When the (110) surface of AgAl<sub>3</sub> (P4/nmm) (film thickness 8.1 Å) is calculated with optB86b-vdW (remark: doubtful: it includes the strain energy of another functional's geometry), the surface energy is 1.1 J/m2.
We ran DFT (PBEsol) on the (11-20) surface of HfNbInC (P-3m1) (film thickness 6.4 Å) and found that its surface energy is 2.4 J/m2.
We ran DFT (PBEsol) on the (001) surface of Mo<sub>3</sub>Pt<sub>2</sub>N (P4<sub>1</sub>32) (film thickness 8.5 Å) and found that its surface energy is 3.0 J/m2.
We ran MACE-MPA-0 (machine-learned potential) on the (001) surface of TaRh (Pmma) (film thickness 14.3 Å) and found that its surface energy is 2.2 J/m2.
When the (101) surface of La<sub>5</sub>In<sub>3</sub> (I4/mcm) (film thickness 11.0 Å) is calculated with vdW-DF-C09 (remark: doubtful: it includes the strain energy of another functional's geometry), the surface energy is 1.1 J/m2.
We ran r2SCAN meta-GGA on the (110) surface of Ti<sub>2</sub>FePtSb<sub>2</sub> (I-42d) (film thickness 6.4 Å) and found that its surface energy is 1.7 J/m2.
We ran r2SCAN meta-GGA on the (100) surface of K<sub>2</sub>NaSbO<sub>4</sub> (I-4) (film thickness 12.2 Å) (remark: doubtful: it includes the strain energy of another functional's geometry) and found that its surface energy is 0.3 J/m2.
We ran DFT (PBEsol) on the (11-20) surface of Mg<sub>4</sub>Pt<sub>2</sub>GaGe (P-6m2) (film thickness 4.4 Å) and found that its surface energy is 1.1 J/m2.
When the (11-20) surface of TaTi<sub>2</sub>O<sub>6</sub> (P-31m) (film thickness 9.9 Å) is calculated with SevenNet-0 (machine-learned potential), the surface energy is 0.8 J/m2.
We ran HSE06 hybrid DFT on the (100) surface of BaRuRhP2 (I-4m2) (7.9 Å film) (remark: doubtful: it includes the strain energy of another functional's geometry) and found that its surface energy is 1.4 J/m2.
We ran r2SCAN+D4 on the (110) surface of NaBi<sub>3</sub>O<sub>4</sub>Br<sub>2</sub> (Amm2) (film thickness 3.9 Å) (remark: doubtful: it includes the strain energy of another functional's geometry) and found that its surface energy is 0.6 J/m2.
When the (001) surface of NbSn (Cmcm) (film thickness 4.4 Å) is calculated with MS-PBEl (remark: doubtful: it includes the strain energy of another functional's geometry), the surface energy is 1.7 J/m2.
When the (010) surface of Tl<sub>2</sub>Cu<sub>2</sub>ZrS<sub>4</sub> (C2/m) (film thickness 7.4 Å) is calculated with DFT (PBEsol), the surface energy is 0.5 J/m2.
When the (10-10) surface of CaMgSc<sub>2</sub>Zn<sub>4</sub> (R-3m) (film thickness 6.8 Å) is calculated with DFT (PBEsol), the surface energy is 1.2 J/m2.
We ran HSE06 hybrid DFT on the (110) surface of AuSnSb<sub>2</sub> (I-42d) (film thickness 9.0 Å) (remark: doubtful: it includes the strain energy of another functional's geometry) and found that its surface energy is 0.4 J/m2.
We ran r2SCAN meta-GGA on the (110) surface of ordered W<sub>0.5</sub>Mo<sub>0.5</sub>Pt<sub>2</sub> (P4/mmm) (film thickness 7.8 Å) and found that its surface energy is 2.6 J/m2.